DFT results

| Compound | Space group | Theory | Re(ε) at 633 nm | ε″(633 nm) |
|---|---|---|---|---|
| tetragonal PtYLa | P4/nmm, No. 129 | r²SCAN | -3.6 | 18 |
| tetragonal AuNi3Y2Ge4 | P-4m2, No. 115 | r²SCAN | -1.8 | 13 |